r2SCAN+D3(BJ) run on OsOI2 [Immm] finished: lowest optical phonon frequency at Γ (imaginary shown as negative) = 62.96 cm^-1
PBEsol run on AlSc2In [Cmcm] (remark: doubtful: this method may have relaxed the cell to another structure than the given one) finished: electronic density of states near the Fermi level (within about 0.2 eV) = 0.528 states/eV per atom